Calculated properties

According to DFT-r2SCAN, 4H-SiC (relaxed from P63mc polymorph 1) has an energy relative to the P3m1 structure of -0.06 meV/atom.